Computed values

Formula	System	Theory	Remark	log₁₀ of the second-order rate constant (cm³ molecule⁻¹ s⁻¹) in the infinite-pressure limit at 100 °C	log₁₀ of the second-order rate constant (cm³ molecule⁻¹ s⁻¹) in the infinite-pressure limit at 200 °C	log₁₀ of the second-order rate constant (cm³ molecule⁻¹ s⁻¹) in the infinite-pressure limit at 300 °C	log₁₀ of the second-order rate constant (cm³ molecule⁻¹ s⁻¹) in the infinite-pressure limit at 400 °C
metathesis reaction IrH3F3 + AlH3 → IrH4F2 + AlH2F in the gas phase	-	transition-state theory with Eckart tunneling on r2SCAN-D4//ωB97X-D3(BJ)	not checked against measurements; in ωB97M-V at 300 °C it's limited by collisions, so only an upper bound; a species has a lower, rearranged form; overstated, as the saddle lies below the reactants; the pair may be trapped as a complex; strong spin-orbit coupling is left out; a species is a high-lying quartet, not what would really form	-9.4	-9.3	-9.3	-9.2
abstraction reaction OH + Ir(Me-amd)(CO)2 → H2O + Ir(CH3NC(CH2)NCH3)(CO)2 (gas phase)	Me-amd: N,N'-dimethylacetamidinate	transition-state theory with Eckart tunneling on r2SCAN-D4//ωB97X-D3(BJ)	not checked against measurements; overstated, as the saddle lies below the reactants	-9.5	-10.3	-11.0	-11.4
gas-phase protolysis MoCp2Cl2 + HCOOH → Mo(HCOO)Cp2Cl + HCl	-	transition-state theory with Eckart tunneling on PW6B95-D3(BJ)//ωB97X-D3(BJ)	the same calculation in ωB97M-V missed its lab check on rates; spin-contaminated	-26.5	-24.1	-22.5	-21.4
gas-phase ligand exchange Ru(CH3)Cp(CO)2 + GeH4 → RuHCp(CO)2 + GeH3CH3	-	transition-state theory with Eckart tunneling on PW6B95-D3(BJ)//ωB97X-D3(BJ)	not checked against measurements; part of the path wasn't followed, so the barrier may be higher; a far lower saddle may exist	-40.3	-34.7	-31.0	-28.4